DFT results

r²SCAN+rVV10 gives Rb3MgCd2Cl9 (P-3m1) a mean Bader charge (Rb) of 0.89 e, a mean Bader charge (Mg) of 1.74 e, a mean Bader charge (Cd) of 1.25 e and a mean Bader charge (Cl) of -0.77 e.

DFT (r2SCAN) predicts that HfAu4 (I4/m) has a mean Bader charge (Hf) of 1.93 e and a mean Bader charge (Au) of -0.48 e.

DFT (r2SCAN) gives La₂Mg₁₂Pt₇ (P-6, #174) a mean Bader charge (La) of 1.59 e, a mean Bader charge (Mg) of 1.52 e and a mean Bader charge (Pt) of -3.06 e.

DFT (r2SCAN) gives Co₃Ir₄Rh₂ (C2/m, #12) a mean Bader charge (Co) of 0.43 e, a mean Bader charge (Rh) of -0.04 e and a mean Bader charge (Ir) of -0.30 e.

DFT (r2SCAN) gives HfAu6Zn (C2/m) a mean Bader charge (Hf) of 1.95 e, a mean Bader charge (Au) of -0.43 e and a mean Bader charge (Zn) of 0.66 e.

DFT (r2SCAN) predicts that Al₅Ti₃ (P4/mmm, #123) has a mean Bader charge (Ti) of 0.80 e and a mean Bader charge (Al) of -0.48 e.

DFT (r2SCAN) predicts that Co₈Mn (I4/mmm, #139) has a mean Bader charge (Mn) of 0.50 e and a mean Bader charge (Co) of -0.06 e.

DFT (r2SCAN) predicts that Mn₂NNiRh (P4/mmm, #123) has a mean Bader charge (Mn) of 1.01 e, a mean Bader charge (Ni) of 0.32 e, a mean Bader charge (Rh) of -0.86 e and a mean Bader charge (N) of -1.48 e.

DFT (r2SCAN) gives AsBaO₆Rh (P312, #149) a mean Bader charge (Ba) of 1.71 e, a mean Bader charge (Rh) of 1.83 e, a mean Bader charge (As) of 2.82 e and a mean Bader charge (O) of -1.06 e.

DFT (r2SCAN) predicts that Cr₉Ti₄ (R-3m, #166) has a mean Bader charge (Ti) of 1.19 e and a mean Bader charge (Cr) of -0.53 e.

DFT (r2SCAN) gives Li2Sn (Cmcm) a mean Bader charge (Li) of 0.85 e and a mean Bader charge (Sn) of -1.70 e.

DFT (r2SCAN) gives VWRhIr (I-4m2) a mean Bader charge (V) of 1.14 e, a mean Bader charge (W) of 0.72 e, a mean Bader charge (Rh) of -0.70 e and a mean Bader charge (Ir) of -1.17 e.

r²SCAN+rVV10 predicts that AgIn₃Te₄ (P-4m2, #115) has a mean Bader charge (Ag) of 0.13 e, a mean Bader charge (In) of 0.73 e and a mean Bader charge (Te) of -0.58 e.

DFT (r2SCAN) gives Ba₃Ga₂NbO₉ (P-3m1, #164) a mean Bader charge (Ba) of 1.58 e, a mean Bader charge (Ga) of 1.99 e, a mean Bader charge (Nb) of 2.81 e and a mean Bader charge (O) of -1.28 e.

DFT (r2SCAN) gives Al5C3N (P63/mmc) a mean Bader charge (Al) of 2.40 e, a mean Bader charge (C) of -3.15 e and a mean Bader charge (N) of -2.56 e.

DFT (r2SCAN) predicts that B₂Rh₂Sr (Fddd, #70) has a mean Bader charge (Sr) of 1.42 e, a mean Bader charge (Rh) of -0.58 e and a mean Bader charge (B) of -0.13 e.

DFT (r2SCAN) gives Pd2P (Fm-3m) a mean Bader charge (Pd) of 0.02 e and a mean Bader charge (P) of -0.05 e.

DFT (r2SCAN) gives GaN₂Sc₄Si (P-6m2, #187) a mean Bader charge (Sc) of 1.63 e, a mean Bader charge (Ga) of -1.26 e, a mean Bader charge (Si) of -1.31 e and a mean Bader charge (N) of -1.98 e.

DFT (r2SCAN) predicts that ErPt₂Si (Pnma, #62) has a mean Bader charge (Er) of 1.75 e, a mean Bader charge (Pt) of -1.23 e and a mean Bader charge (Si) of 0.70 e.

DFT (r2SCAN) predicts that Mg₂O₁₂Zr₅ (P-1, #2) has a mean Bader charge (Mg) of 1.77 e, a mean Bader charge (Zr) of 2.67 e and a mean Bader charge (O) of -1.41 e.

r²SCAN+rVV10 predicts that Bi₄PbTe₇ (P-3m1, #164) has a mean Bader charge (Pb) of 0.74 e, a mean Bader charge (Bi) of 0.78 e and a mean Bader charge (Te) of -0.55 e.

DFT (r2SCAN) gives Mg3ZrCd4 (P4/mmm) a mean Bader charge (Mg) of 1.49 e, a mean Bader charge (Zr) of 1.10 e and a mean Bader charge (Cd) of -1.39 e.

DFT (r2SCAN) predicts that Al₄HfNi₂Sc (Amm2, #38) has a mean Bader charge (Sc) of 1.52 e, a mean Bader charge (Hf) of 1.36 e, a mean Bader charge (Ni) of -3.30 e and a mean Bader charge (Al) of 0.93 e.

r²SCAN+U predicts that Am₂CrO₆Ta (C2/m, #12) has a mean Bader charge (Cr) of 1.85 e, a mean Bader charge (Am) of 1.68 e, a mean Bader charge (Ta) of 2.84 e and a mean Bader charge (O) of -1.34 e.